Simulation summary

[r²SCAN+rVV10] RbGeCl3 (space group P21/m, No. 11): quadrupole coupling size (Ge) = 54.3 MHz, highest NQR line (Ge) = 9.04 MHz
[r2SCAN] MgMnGa2 intermetallic (space group P4/mmm, No. 123): quadrupole coupling size (Mn) = 7.22 MHz, highest NQR line (Mn) = 2.17 MHz, field gradient Vzz (Ga) = -4.06 ×10²¹ V/m², field gradient's asymmetry (Ga) = 0.63, quadrupole coupling size (Ga) = 16.8 MHz, highest NQR line (Ga) = 8.93 MHz
[r2SCAN] lanthanum cobalt ruthenium boride (LaCoRuB2) (space group I-4m2, No. 119): quadrupole coupling size (Co) = 40.2 MHz, highest NQR line (Co) = 8.62 MHz, field gradient Vzz (Ru) = 14.5 ×10²¹ V/m², field gradient's asymmetry (Ru) = 0.00, quadrupole coupling size (Ru) = 161 MHz, highest NQR line (Ru) = 48.2 MHz
[r²SCAN+rVV10] ScCsGeSe3 (space group P21/m, No. 11): quadrupole coupling size (Sc) = 1.21 MHz, highest NQR line (Sc) = 0.238 MHz, field gradient Vzz (Ge) = -8.18 ×10²¹ V/m², field gradient's asymmetry (Ge) = 0.33, quadrupole coupling size (Ge) = 38.8 MHz, highest NQR line (Ge) = 6.40 MHz
[r2SCAN] NaHP2O6 (space group C2/c): quadrupole coupling size (H) = 0.040 MHz, highest NQR line (H) = 0.033 MHz, field gradient Vzz (P) = -7.84 ×10²¹ V/m², field gradient's asymmetry (P) = 0.51
[r2SCAN] LaMgCu5 intermetallic (space group Pnma, No. 62): quadrupole coupling size (Mg) = 1.34 MHz, highest NQR line (Mg) = 0.367 MHz
[r2SCAN] BaMg11Pd intermetallic (space group C2/m, No. 12): quadrupole coupling size (Pd) = 43.3 MHz, highest NQR line (Pd) = 11.5 MHz
[r2SCAN] ScMn2Ni9 (space group P4/mmm): quadrupole coupling size (Mn) = 2.96 MHz, highest NQR line (Mn) = 0.888 MHz
[r²SCAN+rVV10] Cs2TaAt6 (space group I4/mmm): quadrupole coupling size (Ta) = 1647 MHz, highest NQR line (Ta) = 353 MHz
[r²SCAN+U] lutetium cobalt oxide (Lu2Co2O7) (space group I41/a, No. 88): quadrupole coupling size (Co) = 132 MHz, highest NQR line (Co) = 25.9 MHz
[r²SCAN+rVV10] ZnIn2Bi intermetallic (space group P4/mmm, No. 123): quadrupole coupling size (Bi) = 220 MHz, highest NQR line (Bi) = 36.7 MHz
[r²SCAN+rVV10] lanthanum gold arsenide (La2Au3As3) (space group P63/mcm, No. 193): quadrupole coupling size (As) = 125 MHz, highest NQR line (As) = 67.2 MHz
[r²SCAN+U] VMgBO4 (space group Cmcm, No. 63): quadrupole coupling size (V) = 9.06 MHz, highest NQR line (V) = 1.90 MHz, field gradient Vzz (B) = -0.59 ×10²¹ V/m², field gradient's asymmetry (B) = 0.79, quadrupole coupling size (B) = 0.576 MHz, highest NQR line (B) = 0.317 MHz
[r2SCAN] Y2FeIn intermetallic (space group P4/mmm, No. 123): quadrupole coupling size (In) = 193 MHz, highest NQR line (In) = 32.1 MHz
[r2SCAN] lanthanum ruthenium silicide (LaRu3Si7) (space group R-3c, No. 167): quadrupole coupling size (Ru) = 32.6 MHz, highest NQR line (Ru) = 8.65 MHz
[r2SCAN] BaGa2H2 (space group P-3m1): quadrupole coupling size (Ga) = 11.1 MHz, highest NQR line (Ga) = 5.55 MHz, field gradient Vzz (H) = 0.62 ×10²¹ V/m², field gradient's asymmetry (H) = 0.00, quadrupole coupling size (H) = 0.043 MHz, highest NQR line (H) = 0.032 MHz
[r2SCAN] potassium zinc scandium sulfide (KZnScS3) (space group Cmcm, No. 63): quadrupole coupling size (Zn) = 10.1 MHz, highest NQR line (Zn) = 3.02 MHz, field gradient Vzz (Sc) = 2.59 ×10²¹ V/m², field gradient's asymmetry (Sc) = 0.21, quadrupole coupling size (Sc) = 13.8 MHz, highest NQR line (Sc) = 2.94 MHz
[r2SCAN] lanthanum gold indium germanide (La3AuIn3Ge2) (space group P-62m, No. 189): quadrupole coupling size (In) = 122 MHz, highest NQR line (In) = 19.7 MHz, field gradient Vzz (Ge) = -14.4 ×10²¹ V/m², field gradient's asymmetry (Ge) = 0.00, quadrupole coupling size (Ge) = 68.4 MHz, highest NQR line (Ge) = 11.4 MHz
[r2SCAN] La2Ni4In5 intermetallic (space group Fmmm, No. 69): quadrupole coupling size (Ni) = 12.8 MHz, highest NQR line (Ni) = 6.67 MHz
[r2SCAN] Mg2PdAu4Zn intermetallic (space group P4/mmm, No. 123): quadrupole coupling size (Zn) = 0.648 MHz, highest NQR line (Zn) = 0.194 MHz
[r2SCAN] lanthanum cobalt rhodium phosphide (La2CoRh4P3) (space group P-4m2, No. 115): quadrupole coupling size (Co) = 43.2 MHz, highest NQR line (Co) = 9.26 MHz
[r2SCAN] ZrZnAl (space group Imma): quadrupole coupling size (Zn) = 7.64 MHz, highest NQR line (Zn) = 2.28 MHz, field gradient Vzz (Al) = 1.57 ×10²¹ V/m², field gradient's asymmetry (Al) = 0.03, quadrupole coupling size (Al) = 5.58 MHz, highest NQR line (Al) = 1.67 MHz
[r²SCAN+rVV10] nickel zirconium tin sulfide (NiZrSnS3) (space group Cmcm, No. 63): quadrupole coupling size (Zr) = 21.0 MHz, highest NQR line (Zr) = 6.20 MHz, field gradient Vzz (Sn) = -18.9 ×10²¹ V/m², field gradient's asymmetry (Sn) = 0.88
[r2SCAN] BaMg2Ag4Al intermetallic (space group R-3m, No. 166): quadrupole coupling size (Mg) = 3.42 MHz, highest NQR line (Mg) = 1.03 MHz, field gradient Vzz (Al) = 0.22 ×10²¹ V/m², field gradient's asymmetry (Al) = 0.00, quadrupole coupling size (Al) = 0.763 MHz, highest NQR line (Al) = 0.229 MHz